m-zirconia, migration of the vanadium interstitial, path: the lowest for long-range travel along one line, charge +2 by r²SCAN (remark: not checked against measurements) -> migration barrier 2.33 eV